ruthenium aluminide (space group Pm-3m, no. 221), Ru-Al divacancy
functional: RPBE + transition-state theory with r2SCAN vibrations
remark: the same calculation in r2SCAN missed its lab check on diffusion in compounds; its lowest form is 2 × Ru vacancy plus Ru on Al's site; a lower path may exist; uses lower magnetic states in which it wasn't relaxed; an unusually large prefactor, for which the harmonic approximation is untested
log10 of the defect diffusion coefficient in cm²/s at 300 °C: -19.5

Mo3Al8 (space group C2/m, no. 12), Al vacancy defect, lattice parameter β = 101 deg
functional: RPBE + transition-state theory with r2SCAN vibrations
remark: the same calculation in r2SCAN missed its lab check on diffusion in compounds
log10 of the defect diffusion coefficient along the a axis in cm²/s at 300 °C: -10.3

Si adatom on TaSi2(10-11) (C40 phase, Si-terminated), lowest-energy displacement pattern found for the top atoms in the termination's own unit cell
functional: PBEsol + transition-state theory with r2SCAN vibrations
remark: the same calculation in r2SCAN missed its lab check on pure metals' adatoms
log10[D_d (cm²/s)] across [010] at T = 300 °C: -8.3

the Al adatom on Al/Au-terminated P21/m AuAl(10-1), ideal cut, lowest-energy termination, cell with β = 92°
functional: r2SCAN + transition-state theory with r2SCAN vibrations
remark: this method missed its lab check on pure metals' adatoms; a lower path may exist; may depend on the cell's size; this ideal face wouldn't be stable in equilibrium
log10[D_d (cm²/s)] across [010] at T = 300 °C: -11.0

Al3Os2 (space group I4/mmm, no. 139), Os interstitial
functional: PBEsol + transition-state theory with r2SCAN vibrations
remark: the same calculation in r2SCAN missed its lab check on diffusion in compounds; its lowest form is Os on Al's site plus Al interstitial; a lower path may exist; uses lower magnetic states in which it wasn't relaxed
log10 of the basal-plane defect diffusion coefficient in cm²/s at 300 °C: -6.9

Re2Al (space group I4/mmm), interstitial Al
functional: r2SCAN + transition-state theory with r2SCAN vibrations
remark: this method missed its lab check on diffusion in compounds; a lower path may exist
log₁₀ of the defect's own diffusivity parallel to c (cm²/s, not multiplied by defect concentration) at 300 °C: -12.9

Ru2Si (space group Pnma, no. 62), Ru vacancy defect
functional: RPBE + transition-state theory with r2SCAN vibrations
remark: the same calculation in r2SCAN missed its lab check on diffusion in compounds
log₁₀ of the defect's own diffusivity parallel to c (cm²/s, not multiplied by defect concentration) at 300 °C: -16.1

Si vacancy on the Pd-terminated (10-11) surface of Fe2P-type Pd2Si, ideal surface with the energetically preferred termination
functional: PBEsol + transition-state theory with r2SCAN vibrations
remark: the same calculation in r2SCAN missed its lab check on pure metals' adatoms; the vibrations may not be converged with the k-points; a lower path may exist; a lower form of the defect may exist; the crystal distorts easily, so it may depend on the cell; may be far off, as the crystal is nearly unstable
log10[D_d (cm²/s)] across [010] at T = 300 °C: -16.5
common logarithm of the surface mass-transport product δD (cm³/s) across [010] in stoichiometric material at 100 °C: -38.5
common logarithm of the surface mass-transport product δD (cm³/s) across [010] in stoichiometric material at 300 °C: -28.1
common logarithm of the surface mass-transport product δD (cm³/s) across [010] in stoichiometric material at 400 °C: -25.2

lone copper atom adsorbed on the (311) plane of its own fcc crystal (Cu), bulk-truncated surface
functional: r2SCAN + transition-state theory with r2SCAN vibrations
remark: this method missed its lab check
log10[D_d (cm²/s)] across [0-11] at T = 300 °C: -9.2
log10[δ_s D_s (cm³/s)] across [0-11] at T = 100 °C: -24.7
log10[δ_s D_s (cm³/s)] across [0-11] at T = 300 °C: -19.1
log10[δ_s D_s (cm³/s)] across [0-11] at T = 400 °C: -17.5

Nb adatom on (110)-oriented D022 Al3Nb with an outermost layer of Al, ideal surface with the energetically preferred termination
functional: r2SCAN + transition-state theory with r2SCAN vibrations
remark: this method missed its lab check on pure metals' adatoms; its lowest form is Nb on Al's site plus Al adatom; may include the magnetism of the slab's underside; uses lower magnetic states in which it wasn't relaxed
log₁₀(D_∥ / cm² s⁻¹) of the defect at 300 °C, parallel to [-110]: -11.0
common logarithm of the surface mass-transport product δD (cm³/s) for diffusion along [-110] in stoichiometric material at 100 °C: -51.7
common logarithm of the surface mass-transport product δD (cm³/s) for diffusion along [-110] in stoichiometric material at 300 °C: -36.9
common logarithm of the surface mass-transport product δD (cm³/s) for diffusion along [-110] in stoichiometric material at 400 °C: -32.8

ditantalum silicide (space group I4/mcm, no. 140), Ta interstitial
functional: RPBE + transition-state theory with r2SCAN vibrations
remark: the same calculation in r2SCAN missed its lab check on diffusion in compounds; its lowest form is Ta on Si's site plus Si interstitial
log10 of the basal-plane defect diffusion coefficient in cm²/s at 300 °C: -15.5

Al adatom on Al/Cu-terminated D513 Cu2Al3(10-10), ideal surface with the energetically preferred termination
functional: PBEsol + transition-state theory with r2SCAN vibrations
remark: the same calculation in r2SCAN missed its lab check on pure metals' adatoms; this ideal face wouldn't be stable in equilibrium
log10[D_d (cm²/s)] across [010] at T = 300 °C: -8.1

RhSi (space group Pnma), Si vacancy
functional: r2SCAN + transition-state theory with r2SCAN vibrations
remark: this method missed its lab check on diffusion in compounds
lg D of the migrating defect in the [010] direction (b axis), D in cm² s⁻¹, 300 °C: -10.1

the Si adatom on Si/Zr-terminated C49 ZrSi2(001), ideal cut
functional: RPBE + transition-state theory with r2SCAN vibrations
remark: the same calculation in r2SCAN missed its lab check on pure metals' adatoms; a lower path may exist; this ideal face wouldn't be stable in equilibrium
log10[D_d (cm²/s)] across [100] at T = 300 °C: -16.0

Si monovacancy on C49 TiSi2(021) with Si termination, bulk-truncated surface
functional: PBEsol + transition-state theory with r2SCAN vibrations
remark: the same calculation in r2SCAN missed its lab check on pure metals' adatoms; another, rearranged cut of this plane is lower; this ideal face wouldn't be stable in equilibrium
log₁₀(D_∥ / cm² s⁻¹) of the defect at 300 °C, parallel to [100]: -12.2
common logarithm of the surface mass-transport product δD (cm³/s) for diffusion along [100] in stoichiometric material at 100 °C: -32.4
common logarithm of the surface mass-transport product δD (cm³/s) for diffusion along [100] in stoichiometric material at 300 °C: -24.4
common logarithm of the surface mass-transport product δD (cm³/s) for diffusion along [100] in stoichiometric material at 400 °C: -22.2

Cu vacancy on Al-terminated C2/m CuAl(11-1), most stable displacive 1×1 reconstruction found, indexed in the β = 125° cell
functional: PBEsol + transition-state theory with r2SCAN vibrations
remark: the same calculation in r2SCAN missed its lab check on pure metals' adatoms; a lower path may exist; another, rearranged cut of this plane is lower; this form of the face wouldn't be stable in equilibrium
log₁₀(D_∥ / cm² s⁻¹) of the defect at 300 °C, parallel to [1-10]: -14.7

vacant Al site on the (101) surface of tetragonal D0_22 Al3V with Al termination, ideal surface with the energetically preferred termination
functional: RPBE + transition-state theory with r2SCAN vibrations
remark: the same calculation in r2SCAN missed its lab check on pure metals' adatoms; a lower form of the defect may exist; this ideal face wouldn't be stable in equilibrium
log10[D_d (cm²/s)] across [010] at T = 300 °C: -8.8
common logarithm of the surface mass-transport product δD (cm³/s) across [010] in stoichiometric material at 100 °C: -25.4
common logarithm of the surface mass-transport product δD (cm³/s) across [010] in stoichiometric material at 300 °C: -19.7
common logarithm of the surface mass-transport product δD (cm³/s) across [010] in stoichiometric material at 400 °C: -18.2

Ni2Si (space group Pnma), interstitial Si
functional: r2SCAN + transition-state theory with r2SCAN vibrations
remark: this method missed its lab check on diffusion in compounds; its lowest form is Si on Ni's site plus Ni interstitial
log10 of the defect diffusion coefficient along the a axis in cm²/s at 300 °C: -9.4

Si vacancy on Si-terminated fluorite NiSi2(311), ideal surface with the energetically preferred termination
functional: RPBE + transition-state theory with r2SCAN vibrations
remark: the same calculation in r2SCAN missed its lab check on pure metals' adatoms; a lower form of the defect may exist; this ideal face wouldn't be stable in equilibrium
log10[D_d (cm²/s)] across [0-11] at T = 300 °C: -11.3

atomic Al(ads) on the Al/Rh-terminated (110) plane of CsCl-type RhAl, bulk-truncated surface
functional: RPBE + transition-state theory with r2SCAN vibrations
remark: the same calculation in r2SCAN missed its lab check on pure metals' adatoms
log10[D_d (cm²/s)] across [001] at T = 300 °C: -7.7
common logarithm of the surface mass-transport product δD (cm³/s) across [001] in stoichiometric material at 100 °C: -30.0
common logarithm of the surface mass-transport product δD (cm³/s) across [001] in stoichiometric material at 300 °C: -23.2
common logarithm of the surface mass-transport product δD (cm³/s) across [001] in stoichiometric material at 400 °C: -21.3

ReAl6 (space group Cmcm, no. 63), Al-Re divacancy
functional: RPBE + transition-state theory with r2SCAN vibrations
remark: the same calculation in r2SCAN missed its lab check on diffusion in compounds; a lower path may exist; may depend on the cell's size
log10 of the defect diffusion coefficient along the a axis in cm²/s at 300 °C: -30.4

Zr4Al3 (space group P6/mmm), interstitial Al
functional: RPBE + transition-state theory with r2SCAN vibrations
remark: the same calculation in r2SCAN missed its lab check on diffusion in compounds; a lower path may exist
log10 of the basal-plane defect diffusion coefficient in cm²/s at 300 °C: -4.5

AlMo3 (space group Pm-3n, no. 223), Mo vacancy defect
functional: RPBE + transition-state theory with r2SCAN vibrations
remark: the same calculation in r2SCAN missed its lab check on diffusion in compounds
log10 of the defect diffusion coefficient in cm²/s at 300 °C: -15.1

calcium disilicide (space group R-3m, no. 166), Ca interstitial
functional: PBEsol + transition-state theory with r2SCAN vibrations
remark: the same calculation in r2SCAN missed its lab check on diffusion in compounds
log10 of the basal-plane defect diffusion coefficient in cm²/s at 300 °C: -5.7